Simulation summary

Within DFT-PBEsol, wurtzite Si0.5Ge0.5 [P63mc] is found to have an a of 3.913 Å, a c-axis length of 6.460 Å, a density of 3.905 g/cm³ and an average distance from each atom to its closest neighbor of 2.401 Å. Within GW (G₀W₀@PBE), ordered WS1.25Se0.75 [Pm] ((001) in-plane biaxial strain of +3%) is found to have a computed minimum direct energy gap of 1.591 eV.